Task: estimate the r²SCAN+rVV10 result for Mn_3/ML-MoTe2 (ML = monolayer) (lowest-energy isomer identified, without surface reaction) (remark: this method missed its lab check; an atom lies within the surface; includes the cost of raising sunken adatoms to the surface; rests on an intact structure that is metastable against reacting with the surface; its magnetic state differs between methods).
Answer: per-atom dissociation energy of the supported cluster into isolated adatoms -1.00 eV and binding energy of one atom to the rest of the adsorbed cluster, relative to an isolated adatom (positive if bound) -1.54 eV

Q: What does r²SCAN give for Zn substituting for Cu at the (211) twin boundary in θ-CuAl2 (substituting for Cu 0.7 Å from the boundary plane, one solute atom per 0.74 nm²) (remark: not checked against measurements)?
A: The E_seg relative to a substitutional site in bulk CuAl2 (negative if bound) is -0.19 eV.

Task: estimate the GGA-PBEsol result for GeTe (R3m) (polar rhombohedral structure, in compression along [2-1-10], other stresses relaxed).
Answer: true stress in compression at 12% strain 8.76 GPa

Task: estimate the LAK on r²SCAN geometries result for a Ga atom (neighbours O at 1.80, 1.82, 1.86 and 1.88 Å; nearest metal Zn at 2.72 Å; 4.77 Å from the defect) at an O vacancy holding one H (charge 0; as H on metal; the missing O was bonded to 2 Ga and 2 Zn; nearest metals Ga at 1.8 Å, Ga at 2.0 Å, Zn at 2.1 Å, Zn at 2.7 Å and Zn at 2.8 Å) in amorphous gallium zinc oxide with an atomic Ga:Zn ratio of 2:1 (remark: not checked against measurements; a learned potential made the glass; the isotropic part lacks core polarization; this form is never the stable one in HSE06).
Answer: ⁶⁹Ga isotropic hyperfine coupling constant 56.2 MHz, ⁶⁹Ga hyperfine tensor principal component with the smallest absolute value 54.2 MHz, ⁶⁹Ga HFC tensor principal value of intermediate magnitude 54.7 MHz and largest-magnitude principal value of the ⁶⁹Ga hyperfine tensor 59.9 MHz

Q: What does HSE06-D3(BJ)//r²SCAN+rVV10 give for the ligand transfer F* + TiCl4 → Cl* + TiFCl3, which hands Cl to the added Zr atom (originally bonded to 6 F) on β-ZrF4(100) plus one ZrF4 formula unit (simulation cell with a 1.54 nm² cross-section parallel to the surface) (remark: r2SCAN+rVV10 missed its lab check on barriers; a higher saddle may lie on the way; a lower path may exist; the saddle may be that of another motion)?
A: The energy barrier from the adsorbed state is 0.17 eV and the ETS − E_separated reactants is -0.83 eV.

Task: estimate the harmonic transition-state theory on rev-vdW-DF2 result for AlI3* dissociation to AlI2* and I* on the Al/Sc-terminated Al3Sc(111) surface at a preadsorbed Cl coverage of 8.6 nm⁻² (1.16 nm² of surface per periodic cell) (remark: this method missed its lab check on clean surfaces' barriers; the saddle has no imaginary mode on a rigid slab; may be too fast, as any rise to the separated fragments isn't counted).
Answer: log10 of the forward rate coefficient in s⁻¹ at 200 °C 2.5, log10 of the forward rate coefficient in s⁻¹ at 300 °C 4.2 and log10 of the forward rate coefficient in s⁻¹ at 400 °C 5.4

Task: estimate the RPBE on rescaled r²SCAN geometries result for a free-standing 0.44 nm diameter [110] nanowire of Mo3Al (Pm-3n, cubic) (wire stoichiometry Al2Mo5, 7 atoms in the 1D unit cell) (remark: not checked against measurements).
Answer: energy ΔE above the bulk crystal at T = 0 K with Al metal as the reservoir for atoms in excess of stoichiometry 2.178 eV atom⁻¹ and excess energy per unit nominal surface area at 0 K with metallic aluminum as the reference for surplus atoms 2.49 J m-2

Q: What does r²SCAN+rVV10 give for Sc(MeCp)3 adsorbed on α-cristobalite SiO2(101) with 4.9 single silanols per nm² (molecular adsorption, coverage 0.61 nm⁻²) (remark: partly dissociated, with a bond stretched by over 18%)?
A: The substrate deformation energy E_def,sub is 0.32 eV, the adsorbate contribution to the deformation energy is 0.74 eV and the interaction term of the adsorption energy, with adsorbate and surface in their deformed geometries is -2.27 eV.

Q: What does r²SCAN+rVV10 on r²SCAN geometries give for an excess Rh atom in non-crystalline LaAlO3 (net charge -1, Fermi energy at midgap, cell average over ground-state sites) (remark: not checked against measurements; a learned potential made the glass)?
A: The heat of solution relative to bulk Rh is 2.94 eV and the E_sol vs. isolated Rh atom is -2.85 eV.

Task: estimate the PBEsol on HSE06 geometries result for a substitutional Mn impurity in α-germanium (at the measured lattice, charge -1, spin 2, about Cs symmetry, nucleus: Ge with 3 Ge at 2.43 to 2.45 Å and 1 Mn at 2.50 Å, 2.5 Å from the atom with the most spin) (remark: the isotropic part lacks core polarization).
Answer: ⁷³Ge isotropic HF parameter a 8.91 MHz and ⁷³Ge dipolar hyperfine constant T (A∥ = a_iso + 2T) 1.51 MHz

Task: estimate the r²SCAN result for an Al vacancy in the near-interface region of Si3N4 on polar-face Al0.25Ga0.75N (3.2 Å into the Al0.25Ga0.75N from interface 1, the metal face, (0001), of Al0.25Ga0.75N against Si3N4, at a site bonded to 4 N, Fermi level at the VBM of Al0.25Ga0.75N, against fcc Al) (remark: one site in one model; a nearby site is lower; a lower state of another sort isn't counted; the defect moves or rebonds away from this site; not checked against measurements).
Answer: formation energy, charge state -3 13.14 eV

Task: estimate the transition-state theory with Eckart tunneling on ωB97M-V//ωB97X-D3(BJ) result for the gas-phase protolysis Al(CH3)(NH2)Cl + NH3 → Al(NH2)2Cl + CH4 (remark: this method missed its lab check on rates).
Answer: log10 k_HPL at 100 °C (k in cm³/molecule/s) -18.2, log10 k_HPL at 200 °C (k in cm³/molecule/s) -17.3, log10 k_HPL at 300 °C (k in cm³/molecule/s) -16.5 and log10 k_HPL at 400 °C (k in cm³/molecule/s) -16.0

Task: estimate the harmonic transition-state theory on RPBE//rev-vdW-DF2 result for the reaction RuCl* + H* → Ru* + HCl* on Al/Ru-terminated RuAl(110) (remark: the path's real top is probably higher; probably too high; only an estimate, as no saddle converged).
Answer: log10 of the forward rate constant in site⁻¹ s⁻¹ at 200 °C and unit coverages -10.4, log10 of the forward rate constant in site⁻¹ s⁻¹ at 300 °C and unit coverages -6.0, log10 of the forward rate constant in site⁻¹ s⁻¹ at 400 °C and unit coverages -2.9 and log10 of the reverse rate coefficient in s⁻¹ per surface site at 300 °C, for unit coverages of the reacting species 11.0

Task: estimate the PBEsol on r²SCAN geometries result for vacancy-mediated Ni diffusion in ScAl (Pm-3m, cubic) (Al sublattice, paired with V_Al, rich limits at the elemental references or the onset of spontaneous vacancy formation, other compounds not considered) (remark: the same calculation in r2SCAN missed its lab check; the whole cell distorts, so it may depend on the cell's size; diffusion in real samples may be far faster).
Answer: activation energy of diffusion with equilibrium vacancies, Sc-rich 2.72 eV and activation energy of diffusion with equilibrium vacancies, Al-rich 3.65 eV

Q: What does r²SCAN give for an O atom (bonded to 3 In and 1 Zn; 3.01 Å from the defect) at an O vacancy (charge 0; the missing O was bonded to 4 In; nearest metals In at 1.9 Å, In at 2.3 Å, In at 2.5 Å, In at 2.7 Å and Zn at 3.1 Å) in amorphous In-Zn oxide (In:Zn = 5:1) (remark: not checked against measurements; a learned potential made the glass; it may ionize in a larger cell; with the core hole its sign may differ)?
A: The O 1s BE shift (initial state only) vs. mean O BE of the defect-free film is 0.28 eV and the defect-induced initial-state shift in the O 1s binding energy of the same atom is 0.43 eV.

Q: What does transition-state theory on r²SCAN+rVV10 give for the reaction O-H* + Si2H6 → O-SiH3* + SiH4 (first ligand exchange) on hydroxylated monoclinic HfO2(-111), with 2.3 terminal OH and 2.3 bridging OH per nm² (1.31 nm² cell) (remark: this method missed its lab check on barriers)?
A: The log_10 r for barrier crossing from the gas phase (r in s⁻¹ per unoccupied site, p = 1 Torr, T = 100 °C) is -0.4, the log_10 r for barrier crossing from the gas phase (r in s⁻¹ per unoccupied site, p = 1 Torr, T = 200 °C) is -0.2, the log_10 r for barrier crossing from the gas phase (r in s⁻¹ per unoccupied site, p = 1 Torr, T = 300 °C) is 0.0, the log_10 r for barrier crossing from the gas phase (r in s⁻¹ per unoccupied site, p = 1 Torr, T = 400 °C) is 0.1, the log10 of the first-order rate constant in s⁻¹ for barrier crossing from the adsorbed state at 100 °C is 1.8 and the log10 of the first-order rate constant in s⁻¹ for barrier crossing from the adsorbed state at 200 °C is 3.9.